Calculated properties

r²SCAN run on Ca2PdN (Cmcm) finished: 450 nm reflectance = 29 %, 550 nm reflectance = 42 %, 633 nm reflectance = 40 %, 650 nm reflectance = 38 %
r²SCAN run on Co2WAl (P4/mmm) finished: 450 nm reflectance = 48 %, 550 nm reflectance = 50 %, 633 nm reflectance = 54 %, 650 nm reflectance = 53 %